r²SCAN predicts that CaCu2Eu2O6 in C2/c, monoclinic has an E_form of -2.3 eV atom⁻¹.
r2SCAN+rVV10 gives CdIn2S2Se2 in C2, monoclinic an E_form of -0.7 eV atom⁻¹.
r²SCAN gives Rh2MnSi in Fm-3m an E_form of -0.7 eV atom⁻¹.
r²SCAN predicts that Co4Hf3Si4 in Immm, orthorhombic has an E_form of -0.7 eV atom⁻¹.
r²SCAN predicts that SrMg2PtZn in I4mm has an E_form of -0.5 eV atom⁻¹.
r²SCAN predicts that Ir2Mg3Y4 in P2/m, monoclinic has an E_form of -0.5 eV atom⁻¹.
r²SCAN gives CaGeNiSi in Cmcm, orthorhombic an E_form of -0.6 eV atom⁻¹.
r2SCAN+rVV10 gives BrGeI2Tl in I4cm, tetragonal an E_form of -0.5 eV atom⁻¹.
r2SCAN+rVV10 gives CsGa2PaBr8 in P-1 an E_form of -1.3 eV atom⁻¹.
r2SCAN+rVV10 predicts that Rb6H4Se in Cmcm has an E_form of -0.5 eV atom⁻¹.
r²SCAN predicts that Mo2MnFe5B2 in P4/mbm has an E_form of 0.0 eV atom⁻¹.
r²SCAN predicts that MnNiP6 in C2/m, monoclinic has an E_form of -0.3 eV atom⁻¹.
r2SCAN+rVV10 gives C14H12O4S in Cc an E_form of -0.2 eV atom⁻¹.
r²SCAN gives CrMn3 in P-4m2, tetragonal an E_form of 0.1 eV atom⁻¹.
r2SCAN+rVV10 gives CsGdSeS in P63mc an E_form of -2.1 eV atom⁻¹.
r²SCAN predicts that CoSn2Zr3 in Pnma, orthorhombic has an E_form of -0.5 eV atom⁻¹.